Simulation summary

Formula; Space group; System; Functional; Remark; Result
monoclinic gallia; -; C_O–Ca_Ga pair, global-minimum configuration found for each charge state; r2SCAN meta-GGA; "the pair may not be bound; the supercell may bias an open shell's anisotropy; not checked against measurements"; "slope of the formation energy with tensile biaxial strain in the (001) plane (charge -2, Fermi level at the valence band top) -385 meV/%; slope of the formation energy with tensile strain under uniaxial stress along [100] (charge -2, Fermi level at the valence band top) -107 meV/%"
cubic scandium(III) oxide; Ia-3, no. 206; Al_Sc–Zr_Sc pair, global-minimum configuration found for each charge state; r2SCAN meta-GGA; "the supercell may bias an open shell's anisotropy; not checked against measurements"; "slope of the formation energy with tensile biaxial strain in the (001) plane (charge 0, minimum over orientations) 56 meV/%; slope of the formation energy with tensile biaxial strain in the (001) plane (charge 0, maximum over orientations) 68 meV/%; slope of the formation energy with tensile strain under uniaxial stress along [110] (charge 0, minimum over orientations) 15 meV/%; slope of the formation energy with tensile strain under uniaxial stress along [110] (charge 0, maximum over orientations) 34 meV/%"
Cu2O; Pn-3m; Cl on O's site next to a vacancy of O, in its lowest form at each charge; HSE06 hybrid DFT; "the supercell may bias an open shell's anisotropy; not checked against measurements"; "slope of the formation energy with tensile biaxial strain in the (001) plane (charge 0, minimum over orientations) 6 meV/%; slope of the formation energy with tensile biaxial strain in the (001) plane (charge 0, maximum over orientations) 35 meV/%; slope of the formation energy with tensile strain under uniaxial stress along [110] (charge 0, minimum over orientations) -43 meV/%; slope of the formation energy with tensile strain under uniaxial stress along [110] (charge 0, maximum over orientations) 53 meV/%"
sinoite (disilicon dinitride oxide); -; Al_Si–B_Si pair, global-minimum configuration found for each charge state; r2SCAN meta-GGA; "the supercell may bias an open shell's anisotropy; not checked against measurements"; "slope of the formation energy with tensile biaxial strain in the (001) plane (charge 0) 50 meV/%; slope of the formation energy with tensile strain under uniaxial stress along [100] (charge 0) 8 meV/%"
ordered Hf0.5Zr0.5O2; Pc, no. 7; C_O–Mg_Hf pair, ordered alloy, lowest-energy configuration for each charge state; HSE06 hybrid DFT; "the supercell may bias an open shell's anisotropy; not checked against measurements"; "slope of the formation energy with tensile biaxial strain in the (001) plane (charge -1, Fermi level at the valence band top) -8 meV/%; slope of the formation energy with tensile strain under uniaxial stress along [100] (charge -1, Fermi level at the valence band top) 62 meV/%"